With r²SCAN+rVV10 with HSE06 band edges, we obtain for Si substituting for Ga in GaYBa2Te5 in Cmc2_1 (at the chemical potential limit most favorable to the defect) (remark: further charges may be stable) a formation energy with Fermi level in mid gap of 0.40 eV.
With HSE06 hybrid DFT, we obtain for the complex formed by Zr substituting for Hf and an O vacancy in baddeleyite-type HfO2 a net spin moment (charge +2) of 0 μB, a net spin moment (charge +1) of 1 μB, a net spin moment (charge 0) of 0 μB and a net spin moment (charge -1) of 1 μB.